First-principles data

Crystal, Method, Remark, Result
single H atom adsorbed on a suspended 2H-MoS2 monolayer, HSE06, not checked against measurements, formation energy when neutral (from H2 gas) 1.60 eV
Zr on W's site beside O on Se's site in free-standing monolayer 2H-WSe2, HSE06, "a lower bound, as the guest's own compounds aren't counted; not checked against measurements", "formation energy when neutral (W-rich, with Zr from hcp Zr and O from O2 gas) -3.83 eV; formation energy when neutral (Se-rich, with Zr from hcp Zr and O from O2 gas) -4.81 eV"
an adatom of O on free-standing monolayer WS2 (2H) under 2% biaxial tension, r2SCAN+rVV10, not checked against measurements, formation energy when neutral (from O2 gas) -0.47 eV